First-principles data

At the scalar-relativistic Hartree-Fock level, a pair of neutral Fe and W atoms in vacuum (lowest electronic state found, relative to the separated-atom limit) (remark: not checked against measurements) shows an interaction energy (0.7 Å apart) of 691.7 eV, an interaction energy (0.8 Å apart) of 384.6 eV and an interaction energy (0.9 Å apart) of 221.8 eV.
At the scalar-relativistic Hartree-Fock level, a pair of neutral N and Xe atoms in vacuum (lowest electronic state found, relative to the separated-atom limit) (remark: not checked against measurements) shows an interaction energy (1.1 Å apart) of 50.51 eV, an interaction energy (1.2 Å apart) of 32.57 eV, an interaction energy (1.3 Å apart) of 21.36 eV, an interaction energy (1.4 Å apart) of 14.45 eV, an interaction energy (1.5 Å apart) of 10.22 eV and an interaction energy (1.6 Å apart) of 7.679 eV.
According to scalar-relativistic PBE0, an isolated pair of neutral Na and Bi atoms (lowest electronic state found, relative to the separate atoms) (remark: not checked against measurements; lacks spin-orbit coupling, which matters here) has an interaction energy (0.9 Å apart) of 190.9 eV, an interaction energy (1 Å apart) of 122.2 eV, an interaction energy (1.1 Å apart) of 79.01 eV, an interaction energy (1.2 Å apart) of 52.00 eV, an interaction energy (1.3 Å apart) of 34.94 eV and an interaction energy (1.4 Å apart) of 23.96 eV.
At the scalar-relativistic r2SCAN level, a pair of neutral Ga and Ba atoms in vacuum (lowest electronic state found, relative to the separated-atom limit) (remark: not checked against measurements) shows an interaction energy (0.7 Å apart) of 809.2 eV, an interaction energy (0.8 Å apart) of 487.1 eV, an interaction energy (0.9 Å apart) of 298.1 eV, an interaction energy (1 Å apart) of 189.3 eV, an interaction energy (1.1 Å apart) of 124.8 eV and an interaction energy (1.2 Å apart) of 84.38 eV.
At the scalar-relativistic r2SCAN level, a neutral Pd atom interacting with a second neutral Pd atom in vacuum (lowest electronic state found, relative to the separated-atom limit) (remark: not checked against measurements) shows an interaction energy (0.35 Å apart) of 8368.0 eV, an interaction energy (0.4 Å apart) of 5733.2 eV, an interaction energy (0.45 Å apart) of 4095.8 eV, an interaction energy (0.5 Å apart) of 3025.9 eV, an interaction energy (0.6 Å apart) of 1726.1 eV and an interaction energy (0.7 Å apart) of 990.5 eV.
According to scalar-relativistic CCSD(T), a pair of neutral Be and Cr atoms in vacuum (lowest electronic state found, relative to the separated-atom limit) (remark: not checked against measurements) has an interaction energy (1.3 Å apart) of 6.990 eV, an interaction energy (1.4 Å apart) of 5.044 eV, an interaction energy (1.5 Å apart) of 3.662 eV, an interaction energy (1.6 Å apart) of 2.632 eV, an interaction energy (1.8 Å apart) of 0.825 eV and an interaction energy (2 Å apart) of -0.057 eV.
According to scalar-relativistic r2SCAN, a pair of neutral Zn and Ag atoms in vacuum (lowest electronic state found, relative to the separated-atom limit) (remark: not checked against measurements) has an interaction energy (0.7 Å apart) of 637.5 eV, an interaction energy (0.8 Å apart) of 387.8 eV, an interaction energy (0.9 Å apart) of 243.9 eV, an interaction energy (1 Å apart) of 155.8 eV, an interaction energy (1.1 Å apart) of 99.93 eV and an interaction energy (1.2 Å apart) of 63.18 eV.
At the scalar-relativistic PBE0 level, a pair of neutral C and Pb atoms in vacuum (lowest electronic state found, relative to the separated-atom limit) (remark: not checked against measurements) shows an interaction energy (0.2 Å apart) of 7784.8 eV, an interaction energy (0.25 Å apart) of 4848.9 eV, an interaction energy (0.3 Å apart) of 3179.8 eV, an interaction energy (0.35 Å apart) of 2153.1 eV, an interaction energy (0.4 Å apart) of 1511.1 eV and an interaction energy (0.45 Å apart) of 1093.8 eV.
According to scalar-relativistic MP2, a pair of neutral Co and Rb atoms in vacuum (lowest electronic state found, relative to the separated-atom limit) (remark: not checked against measurements) has an interaction energy (2.2 Å apart) of 0.105 eV and an interaction energy (2.4 Å apart) of -0.461 eV.
At the scalar-relativistic CCSD(T) level, an isolated pair of neutral Kr and Re atoms (lowest electronic state found, relative to the separate atoms) (remark: not checked against measurements) shows an interaction energy (0.6 Å apart) of 1667.9 eV, an interaction energy (0.7 Å apart) of 943.7 eV, an interaction energy (0.8 Å apart) of 568.8 eV, an interaction energy (0.9 Å apart) of 355.1 eV and an interaction energy (1 Å apart) of 225.9 eV.
At the scalar-relativistic ωB97M-V level, a neutral N atom interacting with a second neutral N atom in vacuum (lowest electronic state found, relative to the separated-atom limit) (remark: not checked against measurements) shows an interaction energy (0.6 Å apart) of 63.17 eV, an interaction energy (0.7 Å apart) of 23.80 eV, an interaction energy (0.8 Å apart) of 3.926 eV, an interaction energy (0.9 Å apart) of -5.459 eV and an interaction energy (1 Å apart) of -9.212 eV.
At the scalar-relativistic CCSD(T) level, a pair of neutral Cr and Br atoms in vacuum (lowest electronic state found, relative to the separated-atom limit) (remark: not checked against measurements) shows an interaction energy (0.4 Å apart) of 2722.5 eV, an interaction energy (0.45 Å apart) of 1904.8 eV, an interaction energy (0.5 Å apart) of 1378.1 eV, an interaction energy (0.6 Å apart) of 785.8 eV, an interaction energy (0.7 Å apart) of 476.9 eV and an interaction energy (0.8 Å apart) of 295.1 eV.
According to scalar-relativistic PBE0, a pair of neutral N and Sc atoms in vacuum (lowest electronic state found, relative to the separated-atom limit) (remark: not checked against measurements) has an interaction energy (0.35 Å apart) of 942.1 eV, an interaction energy (0.4 Å apart) of 683.2 eV, an interaction energy (0.45 Å apart) of 510.7 eV, an interaction energy (0.6 Å apart) of 215.3 eV, an interaction energy (0.7 Å apart) of 118.4 eV and an interaction energy (0.8 Å apart) of 64.51 eV.
According to scalar-relativistic CCSD(T), a pair of neutral Ne and Rb atoms in vacuum (lowest electronic state found, relative to the separated-atom limit) (remark: not checked against measurements) has an interaction energy (0.2 Å apart) of 7143.2 eV, an interaction energy (0.25 Å apart) of 4512.9 eV, an interaction energy (0.3 Å apart) of 2964.2 eV, an interaction energy (0.35 Å apart) of 2019.1 eV, an interaction energy (0.4 Å apart) of 1425.7 eV and an interaction energy (0.45 Å apart) of 1041.4 eV.
At the scalar-relativistic Hartree-Fock level, a pair of neutral Ti and Ge atoms in vacuum (lowest electronic state found, relative to the separated-atom limit) (remark: not checked against measurements) shows an interaction energy (1.2 Å apart) of 46.61 eV, an interaction energy (1.3 Å apart) of 31.10 eV, an interaction energy (1.4 Å apart) of 21.17 eV, an interaction energy (1.5 Å apart) of 14.56 eV, an interaction energy (1.6 Å apart) of 9.984 eV and an interaction energy (1.8 Å apart) of 4.785 eV.
At the scalar-relativistic Hartree-Fock level, a pair of neutral Cu and Xe atoms in vacuum (lowest electronic state found, relative to the separated-atom limit) (remark: not checked against measurements) shows an interaction energy (0.7 Å apart) of 740.5 eV, an interaction energy (0.8 Å apart) of 449.6 eV, an interaction energy (0.9 Å apart) of 273.3 eV, an interaction energy (1 Å apart) of 168.2 eV, an interaction energy (1.1 Å apart) of 105.9 eV and an interaction energy (1.2 Å apart) of 68.36 eV.